Simulation summary

- hydroxylated bixbyite In2O3(111), with 3.4 bridging OH per nm², surface In atom (bonded to 5 O, and to O of the adsorbate; 1.4 Å below the adsorbate-free surface's top heavy atom; one of 2 alike) beside the adsorbed product of the step O-H* + Ti(OiPr)4 → O-Ti(OiPr)3* + iPrOH, coverage 0.56 per nm²: r2SCAN ΔSCF on r2SCAN+rVV10 geometries (remark: its lab check passed, but had no case like this; the product may have lower forms) In 3d5/2 chemical shift referenced to the substrate's own In 3d5/2 line 0.17 eV, initial-state contribution to the In 3d5/2 core-level shift relative to the substrate peak 0.13 eV, final-state (screening) contribution to the In 3d5/2 binding energy shift from the substrate line 0.04 eV